- (101)-oriented alpha-cristobalite SiO2 with 4.9 Q3 Si-OH surface sites per nm², band of the bend of OH bonded to Hf and Si (mixed with the Si-O stretch of OH bonded to Si; bend of OH bonded to Si; the higher in wavenumber of 2 such; 2 modes per cell) at the reacting site before the step Hf-O-H* + GaMe3 → Hf-O-GaMe2* + CH4 (earlier: HfCl4 binds at O-H and loses Cl as HCl, then H2O replaces the grafted group's Cl with OH, releasing HCl (three times)), 1.6 nm² cell: r2SCAN+rVV10 (remark: not checked against measurements) IR intensity per cell with the field normal to the surface 17 km/mol